Formula; Symmetry; Case; Theory; r_min(Gd–S), charge state q = -1 [Å]; off-center distance of the Gd dopant, charge state -1 [Å]
1T-HfS2; P-3m1; Gd on Hf's site; HSE06 hybrid DFT; 2.69; 0.01